Calculated properties

Y6AsN2S2 [C2/m] by SevenNet-0 (machine-learned potential) (remark: without LO-TO splitting) -> top zone-centre optical mode 317 cm⁻¹
HgMg2Se3 [Cc] by GGA-PBEsol (remark: without LO-TO splitting) -> top zone-centre optical mode 292 cm⁻¹
Co2Fe5 [R-3m] by EAM (force field) (remark: without LO-TO splitting) -> top zone-centre optical mode 287 cm⁻¹
PtRb4As2 [R-3m] by PET-OMat-S (machine-learned potential) (remark: without LO-TO splitting) -> top zone-centre optical mode 249 cm⁻¹